Simulation summary

Calculations on Au2 O16 S4 Sr1 [C2/c] with r2SCAN+SOC yield a spin-orbit-induced spin splitting in the valence band of 0.00 meV, a spin-splitting coefficient α_VB of 0.00 eV Å, a SOC-induced conduction-band spin splitting of 0.00 meV and a conduction-band spin-splitting constant α of 0.00 eV Å.

Calculations on Yb2Cu2In [P4/mbm] with DFT (r2SCAN) yield an absorptive part of the interband relative permittivity at 3 eV of 7.5 and an absorptive part of the interband relative permittivity at 5 eV of 4.2.

With r2SCAN+U, we obtain for MgFeF4 [Cmmm] an occupation n_3d per Fe atom of 6.1, a centre of gravity of the occupied Fe 3d states with respect to the top of the valence band of -3.43 eV, an occupation n_2p per F atom of 5.8 and a centre of gravity of the occupied F 2p states with respect to the top of the valence band of -5.63 eV.

Calculations on Al2 Au8 Nb1 [C2/m] with DFT (r2SCAN) yield a DOS(E_F) (with SOC) of 0.40 per eV per atom.

Calculations on C6H8BKN4 [Cmc21] with r2SCAN+rVV10 yield a mean net atomic charge of K from Bader analysis of 0.86 e, a mean net atomic charge of B from Bader analysis of 2.08 e, a mean net atomic charge of C from Bader analysis of 0.26 e, a mean net atomic charge of N from Bader analysis of -0.93 e and a mean net atomic charge of H from Bader analysis of -0.10 e.

Calculations on In2 Mg2 Rh1 [I41/amd] with DFT (r2SCAN) yield a formation energy from the elements of -0.28 eV/atom.

Calculations on Cs3 S4 V1 [Pnma] with r2SCAN+rVV10 yield an average QTAIM atomic volume of Cs of 37.8 Å^3, an average QTAIM atomic volume of V of 9.7 Å^3 and an average QTAIM atomic volume of S of 36.2 Å^3.

Calculations on Cu4 Ga1 Ge3 Y2 [P-4m2] with DFT (r2SCAN) yield a shear modulus of 50.5 GPa, an E-modulus of 131 GPa, a Poisson's ratio ν of 0.30, a calculated density of 7.18 g/cm3, a bulk modulus −V(∂P/∂V) of 109 GPa and a universal anisotropy index (5G_V/G_R + K_V/K_R − 6) of 0.61.

With DFT (r2SCAN), we obtain for In5 Ni2 Zr1 [I4/mmm] an electric field gradient V_zz at Zr of -0.39 ×10²¹ V/m², an electric field gradient asymmetry η at the zirconium nucleus of 0.00, a size of the Zr NMR quadrupolar coupling C_Q of 1.67 MHz, a highest pure quadrupole resonance frequency of zirconium of 0.502 MHz, an electric field gradient V_zz at Ni of -0.07 ×10²¹ V/m² and an electric field gradient asymmetry η at the nickel nucleus of 0.00.

With r2SCAN+U, we obtain for Ca8 Mn6 O23 Ti2 [Pmm2] a formation energy from the elements of -2.74 eV/atom.

With r2SCAN+rVV10, we obtain for Ag4 Br2 Cl1 I1 [I-42m] a theoretical band gap of 1.52 eV.

With DFT (r2SCAN), we obtain for La5 Sn1 Zn4 [P4/mmm] an average volume per atom of 27.3 Å³ per atom.

With r2SCAN+rVV10, we obtain for Sr3Pt2Sb4 [C2/m] a small-sphere absorption in water over the 400–700 nm range of 15 μm²/μm³ and a small-sphere absorption in water over the 700–1350 nm range of 7.3 μm²/μm³.

With r2SCAN+rVV10, we obtain for Cl24 Cu1 Ga6 Sb7 Te8 [P-1] a centre of gravity of the occupied Sb 5s states with respect to the top of the valence band of -8.59 eV, an occupation n_5p per Sb atom of 2.6, an occupation n_5s per Te atom of 1.9, a centre of gravity of the occupied Te 5s states with respect to the top of the valence band of -10.86 eV, an occupation n_5p per Te atom of 4.0 and a centre of gravity of the occupied Te 5p states with respect to the top of the valence band of -2.42 eV.

With DFT (r2SCAN), we obtain for Al9 Ir2 [P21/c] a plasma energy of 3.05 eV, a v_F,rms of 5.25 ×10⁵ m/s, a ρλ of 30.3 ×10⁻¹⁶ Ω m², a plasma frequency along the direction where it is lowest of 2.42 eV, a maximum plasma energy ħω_p of 3.69 eV and a ρλ along the most favorable axis of 22.6 ×10⁻¹⁶ Ω m².

Calculations on Ca3Al2Sb4 [C2/c] with r2SCAN+rVV10 yield a shortest Al–Sb bond length of 2.64 Å and a shortest Ca–Sb bond length of 3.08 Å.

With DFT (r2SCAN), we obtain for ZrAgZn [P-6m2] a ρλ figure of merit along the worst transport axis of 27.3 ×10⁻¹⁶ Ω m².

Calculations on Ba1 Cu1 Ir1 O6 [C2] with DFT (r2SCAN) yield a ΔE_hull of 76 meV atom⁻¹, a cohesion energy of 4.55 eV/atom, a calculated density of 6.13 g/cm3 and an energy of formation including the spin-orbit interaction of -1.215 eV/atom.

Calculations on CuSeO3·2H2O [P212121] with DFT (r2SCAN) yield a magnetization M of 0.00 μB per atom.

With DFT (r2SCAN), we obtain for Al3 Fe1 V12 [Pmmm] an average volume per atom of 13.4 Å³ per atom.

With r2SCAN+U shifted to the HSE06 gap, we obtain for LiUCl5 [C2/c] a lowest photon energy with direct absorption coefficient α_dir ≥ 1 μm⁻¹ of 3.76 eV, a theoretical onset–gap separation (E_onset − E_gap) of 0.55 eV, a lowest photon energy with direct absorption coefficient α_dir ≥ 10 μm⁻¹ of 4.94 eV, a direct absorption coefficient at 589 nm of 0.00 per μm and a photovoltaic efficiency limit of a 0.5 μm film from direct optical transitions of 0.5 %.

With DFT (r2SCAN), we obtain for Ba1 Ni2 Sn1 [Pmmn] a total spin magnetic moment with spin-orbit coupling of 0.19 μB per formula unit.

With r2SCAN+rVV10, we obtain for Cl6 Cs1 Rb2 Sc1 [P21/c] a theoretical band gap of 4.50 eV.

With r2SCAN+rVV10, we obtain for Ac1 Pm1 S3 [Pnma] a density-of-states mass of conduction electrons of 0.43 m₀, a CB effective density of states at room temperature of 7.2e+18 per cm³, an energy of the next conduction band above the lowest one of 0.50 eV, a m_h* of 1.2 m₀, a DOS effective mass m*_DOS (holes) of 2.2 m₀ and a N_v at room temperature of 8.2e+19 per cm³.